When Ta$_{4}$GeSi$_{7}$ in Pmm2 (on the lattice of W4GeSi7) is calculated with SCAN, the density of states within about 0.4 eV of the Fermi energy is 0.263 states/eV per atom.
When Y2La4Pd3Pt3 in I4/mmm (on the lattice of Ca2La4Pd3Pt3) is calculated with optB88-vdW, the density of states within about 0.4 eV of the Fermi energy is 0.802 states/eV per atom.
We ran TM on V$_{4}$Si$_{3}$GeS$_{4}$ in I$\bar{4}$2m and found that its density of states within about 0.4 eV of the Fermi energy is 0.596 states/eV per atom.
We ran r2SCAN on the Pt-Ni-Ag-Al compound PtNiAgAl$_{3}$ in P4mm and found that its density of states within about 0.4 eV of the Fermi energy is 0.304 states/eV per atom.